Calculated properties

Crystal  Space group  Theory  Remark  Result  experimental value
Im-3m Na(110) on P63/mmc Ti2AlN(10-10), fit 3  -  r2SCAN+rVV10  -  work of separation 0.781 J/m²; shortest distance across 2.74 Å; contact potential -1.06 eV  -
CuRhO2(10-14) on top of BaS(100)  -  r2SCAN+rVV10  -  work of separation 1.09 J/m²; shortest distance across 2.16 Å; interface dipole 2.37 eV  -
InRbO2  R-3m, #166  r²SCAN  -  strain at the best match to 4H-SiC(0001) that keeps its symmetry 6.2 %; smallest cell that fits 4H-SiC(0001) within 2% 107 Å²; strain at the best simple match to 4H-SiC(0001) that keeps its symmetry 8.0 %; strain at the best simple match to 4H-SiC(0001) 8.0 %  -
SnF4(001) on top of AgInTe2(001)  -  r2SCAN+rVV10  -  work of separation 0.157 J/m²; shortest distance across 3.09 Å; interface dipole 1.12 eV  -
P63mc AlN(0001)A on F-43m SiC(111)B  -  r2SCAN+rVV10 with HSE06 band edges  -  valence offset (film less substrate) -1.13 eV; conduction offset (film less substrate) 2.29 eV  the interface of AlN with SiC (4H): conduction band offset 1.7 eV (AlN's edge is the higher); the interface of SiC with AlN (wurtzite): valence band offset 1.7 eV (in size, film, AlN grown on 6H-SiC, strained, extrapolated to zero thickness)
cubic ZrO2(111)/Be2C(111) heterojunction  -  r2SCAN+rVV10 with HSE06 band edges  -  valence offset (film less substrate) -4.08 eV; conduction offset (film less substrate) -0.998 eV  -
Cu(111) on top of Bi2GeTe4(0001)  -  r2SCAN+rVV10  -  shortest distance across 2.69 Å; interface dipole 0.655 eV  -
KMgH3(110) on top of BaSnO3(100), coincidence cell 3  -  r2SCAN+rVV10  -  work of separation 1.59 J/m²; shortest distance across 1.75 Å; interface dipole 0.530 eV  -
As2Se3(010) with a Sr3SnO(110) overlayer  -  r2SCAN+rVV10 with HSE06 band edges  this method failed a lab check: a barrier's change between two metals on one substrate  electron barrier 0.591 eV; hole barrier 1.37 eV  -
Au(110) on top of YCuS2(101), coincidence cell 4  -  r2SCAN+rVV10  this method failed a lab check: work of separation  work of separation 1.15 J/m²  -
La2Hf2O7(110)/cubic GeTe(110) heterojunction  -  r2SCAN+rVV10 with HSE06 band edges  -  valence offset (film less substrate) -3.27 eV; conduction offset (film less substrate) 2.35 eV  -
amorphous Ta0.6Al0.4O2.1 on GaN  -  r²SCAN  a learned potential made the glass  insulator density 5.59 g/cm³; insulator's optical permittivity 3.30  -